Calculated properties

We ran r²SCAN on a Zn atom (bonded to 4 O; 3.63 Å from the defect) at interstitial H (charge -1; as a hydroxyl; nearest metals Zn at 2.5 Å, Zn at 2.5 Å, Zn at 3.2 Å, Ga at 3.6 Å and In at 3.6 Å) in low-density amorphous structure of InGaZnO4 at 4.75 grams per cubic centimetre (remark: not checked against measurements; a learned potential made the glass; metals trap two of the electrons, and in HSE06 such forms are almost never as stable as charge +1; without the cell's charged background, about 0.2 eV higher per unit of positive charge; with the core hole its sign may differ) and found that its initial-state ΔBE(Zn 1s) vs. the Zn mean in the defect-free film is -0.54 eV and its defect-induced initial-state shift in the Zn 1s binding energy of the same atom is -0.02 eV.